Within DFT-r2SCAN, ScPd2Ge3 (I4/mmm) is found to have an intraband plasma frequency of 3.62 eV, a square root of the mean-square Fermi velocity of 4.51 ×10⁵ m/s, a ρ0 × λ of 19.0 ×10⁻¹⁶ Ω m², an ωp,min of 1.62 eV, a maximum Drude plasma frequency of 4.28 eV and a figure of merit ρλ along the optimal transport axis of 13.6 ×10⁻¹⁶ Ω m².
Within DFT-r2SCAN, Y3Ir2AuIn3 (P-62m) is found to have an Y 4d PDOS at EF (states/eV/Y atom) of 0.83, an Ir 5d PDOS at EF (states/eV/Ir atom) of 0.56, an Au 5d PDOS at EF (states/eV/Au atom) of 0.10, an In 5s PDOS at EF (states/eV/In atom) of 0.041 and an In 5p PDOS at EF (states/eV/In atom) of 0.75.
RbAgFe2Cl8 (C2/m) was studied in r²SCAN+U+rVV10, where its closest Fe–Cl contact distance equals 2.20 Å, its closest Ag–Cl contact distance equals 2.63 Å and its closest Rb–Cl contact distance equals 3.28 Å.
BaSrMnCu2As2O2 (I4mm) was studied in DFT-r2SCAN, where its net magnetization equals 0.29 T and its spin polarization at EF equals 29 %.